Simulation summary

r²SCAN+rVV10//rev-vdW-DF2 gives the Rh2Si (111) surface (space group #62) (outer planes as cut: Si/Si/Rh/Rh at depths of 0.0/0.2/0.3/0.5 Å, axes: 5.5 × 3.9 × 7.4 Å) (remark: not checked against measurements) a workfunction of 4.72 eV. rev-vdW-DF2 predicts that the ZrAl3 (001) surface (space group #139) (outer planes as cut: Al/Zr/Al2/Zr at depths of 0.0/0.1/2.2/4.2 Å, axes: 4.0 × 4.0 × 17.3 Å) (remark: not checked against measurements) has a workfunction of 4.27 eV. When ZrAl3 (phase not stated) is measured, the work function is 3.31 eV (1400 K, approximate). r²SCAN+rVV10//rev-vdW-DF2 gives the ZrSi2 (011) surface (space group #63) (outer planes as cut: Si2/Zr/Si/Si at depths of 0.0/0.5/0.7/1.1 Å, axes: 3.7 × 14.8 × 3.7 Å) (remark: not checked against measurements; the surface reconstructs far from this termination) a workfunction of 4.53 eV. Experimentally, ZrSi2 (Cmcm) has a work function of 3.9 eV (approximate mid-value of reported values). RPBE//rev-vdW-DF2 gives the (213) surface of Al3Ta (space group I4/mmm) (outer planes as cut: Ta/Al/Al/Al at depths of 0.0/0.4/0.7/1.1 Å, axes: 3.8 × 3.8 × 8.6 Å) (remark: not checked against measurements) a workfunction of 3.80 eV. In the lab, Al3Ta (phase not stated) shows a work function of 3 eV (1500 K, approximate). optB88-vdW//rev-vdW-DF2 predicts that the ScSi (110) surface (space group #63) (outer planes as cut: Si/Sc/Sc/Si at depths of 0.0/1.0/2.1/3.1 Å, axes: 4.0 × 9.9 × 3.7 Å) (remark: not checked against measurements) has a workfunction of 4.94 eV. RPBE//rev-vdW-DF2 predicts that the NbSi2 (10-11) surface (space group #181) (outer planes as cut: Nb/NbSi/Si/Si at depths of 0.0/0.6/1.1/1.7 Å) (remark: not checked against measurements) has a workfunction of 3.26 eV. Experiment gives NbSi2 (P6222) a work function of 4.34 eV. r²SCAN+rVV10//rev-vdW-DF2 predicts that the CuAl (111) surface (space group #12) (outer planes as cut: Cu2/Al/Al/Cu at depths of 0.0/0.3/0.4/1.1 Å, axes: 12.1 × 4.1 × 6.9 Å) (remark: not checked against measurements) has a workfunction of 4.57 eV. r²SCAN+rVV10//rev-vdW-DF2 predicts that the HfSi (111) surface (space group #62) (outer planes as cut: Si/Hf/Hf/Si at depths of 0.0/0.3/0.6/0.9 Å, axes: 6.9 × 3.8 × 5.2 Å) (remark: not checked against measurements) has a workfunction of 4.12 eV.